Compound; Space group; Case; Functional; Remark; Result
RaAgSF; P4/nmm; +3% uniaxial strain along [001]; HSE06 hybrid DFT; -; average electron effective mass 0.30 m₀
FeSbTe; P21/c; +1.5% uniaxial strain along [100]; r2SCAN meta-GGA; -; "reciprocal of the direction-averaged inverse hole effective mass 0.702 m₀; E(ε) − E(0) 2.842 meV per atom; σ (uniaxial, tension positive) 2.958 GPa"
Rb2MgCdF6; Fm-3m; -; r2SCAN meta-GGA; -; volume per atom 15 Å³ per atom
Mg4Te2I3Br; Cm; -; HSE06+D3(BJ); -; volume per atom 28 Å³ per atom
HgCdSeTe; P-4m2; Pmm2 order with 33% unlike pairs; SOGGA; -; volume per atom 31 Å³ per atom
Fe5Co6Ga; Cmmm; +2.25% shear strain between [001] and [010]; WC; -; calculated band gap 0.0 eV
calcium magnesium oxide; Pmmn; -; MS0; -; reciprocal of the direction-averaged inverse hole effective mass 0.959 m₀
V5CdC2; Immm; -; r2SCAN meta-GGA; -; density of states N(E) averaged over approximately E_F ± 0.2 eV 0.513 states/eV per atom
CrRhGa; P3m1; -; r2SCAN meta-GGA; -; volume per atom 14 Å³ per atom
LaFCl2; R3m; at 4 GPa; rev-vdW-DF2; -; reciprocal of the direction-averaged inverse hole effective mass 0.891 m₀
GeSSe; I212121; -; GLLB-SC; -; average electron effective mass 0.72 m₀
Co2NiGe; P4/mmm; -; HSEsol; "doubtful; without LO-TO splitting"; top zone-centre optical mode 278 cm⁻¹
scandium digermanide; Cmcm; -; r2SCAN meta-GGA; -; maximum first-shell bond length around scandium 3.074 Å
Sc2Cu2In; P4/mbm; -; PET-MAD-S 1.6 (machine-learned potential); -; enthalpy of formation -0.4 eV/atom
BaYb2NiO5; Immm; +1.5% uniaxial strain along [001], other dimensions held; r2SCAN meta-GGA; 4f moments left out; net spin moment 0.2 μB per atom
C7H9N; C2/c; at 6 GPa; HSE06+D3; -; "maximum first-shell bond length around nitrogen 1.325 Å; volume strain ε_V -22.82 %"
SrZrFe4Ge4; C2/m; no spin; DFT (PBEsol); -; density of states N(E) averaged over approximately E_F ± 0.2 eV 1.234 states/eV per atom
MgSnTe2; P4/nmm; -; WC; doubtful; real refractive index (589 nm) 4.053
Sr2SnRuO6; C2/m; -; LAK; -; calculated band gap 0.0 eV
FePd2Se2; Ibam; -; EV93; -; calculated band gap 0.0 eV
Pd2S; P63/mmc; -; PBEsol+DMFT; -; calculated band gap 0.0 eV
HfZrSi4C6; Cm; -; HSE06 hybrid DFT; -; calculated band gap 1.2 eV
HfSn3O8; P2; at 12 GPa; WC; -; calculated band gap 2.8 eV
HfSnS2Se2; P-3m1; -; PET-OMat-S+D3(BJ) (machine-learned potential); without LO-TO splitting; top zone-centre optical mode 335 cm⁻¹
W2RuCo3; R-3m; -; SCAN; -; net spin moment 0.8 μB per atom
Al8C2S7O; Cm; +1.5% biaxial strain in the (010) plane; r2SCAN meta-GGA; -; average electron effective mass 0.34 m₀
C12H4F4Cl2O2; P-1; at 2 GPa; rVV10; without LO-TO splitting; top zone-centre optical mode 3147 cm⁻¹
Cs4RbCuSb2; R-3m; +1% uniaxial strain along [1-100]; r2SCAN meta-GGA; -; volume per atom 44 Å³ per atom
AlB4P5; Imm2; -; r2SCAN meta-GGA; -; calculated minimum vertical band gap 0.719 eV
C5H4F2OS2; C2/c; -; RS-DDH; -; calculated minimum vertical band gap 6.345 eV
C4H4N8O2; P21/c; at 3 GPa; rVV10; -; lowest q = 0 optical phonon frequency ν_opt (minus sign if imaginary) 65.96 cm⁻¹
Ta4Pt5Pd; P4/mmm; +1.5% uniaxial strain along [100]; HSE06 hybrid DFT; -; volume per atom 16 Å³ per atom